Calculated properties

Compound	Space group	System	Method	Remark	E$_{surf}$ [J m⁻²]
Ce$_{2}$N$_{2}$Se	P$\bar{3}$m1, #164	(11$\bar{2}$0) face, 5.8 Å thin film	r2SCAN meta-GGA	-	1.07
hafnium zirconium niobium nitride Hf$_{2}$ZrNbN$_{4}$	P$\bar{6}$m2, #187	(11$\bar{2}$0) face, 6.2 Å thin film	DFT (PBEsol)	-	2.65
CaLaInGa intermetallic	F$\bar{4}$3m, #216	(110) face, 10.7 Å thin film	HSE06 hybrid DFT	doubtful: it includes the strain energy of another functional's geometry	0.69
Ti$_{5}$In$_{6}$ intermetallic	Immm, #71	(001) face, 19.8 Å thin film	r2SCAN meta-GGA	-	1.39
CrMoCN	P$\bar{3}$m1, #164	(11$\bar{2}$0) face, 4.1 Å thin film	r2SCAN meta-GGA	-	3.07
Cs$_{2}$MoO$_{2}$S$_{2}$	C2/c, #15	(001) face, 4.4 Å thin film	DFT-LDA	-	0.26
Sc$_{4}$SiTe$_{3}$	I4/mmm, #139	(100) face, 8.5 Å thin film	HSE06 hybrid DFT	doubtful: it includes the strain energy of another functional's geometry	0.46
Ni7As2Te	I4/mmm	(100) surface, 7.6 Å film	PET-OMat-S (machine-learned potential)	-	0.76